## InGaZnO4 in the amorphous phase, O atom (bonded to 3 In and 1 Ga; 3.11 Å from the defect) at an O vacancy (charge +2; the missing O was bonded to 2 In and 2 Zn; nearest metals Zn at 2.1 Å, In at 2.3 Å, In at 2.4 Å, Zn at 2.6 Å and Ga at 3.2 Å)
r2SCAN meta-GGA results
remark: not checked against measurements; a learned potential made the glass; without the cell's charged background, about 0.2 eV higher per unit of positive charge; with the core hole its sign may differ
initial-state O 1s binding-energy shift (relative to its element's mean in the defect-free film): 0.16 eV
initial-state O 1s binding-energy shift (relative to the same atom without the defect): 0.23 eV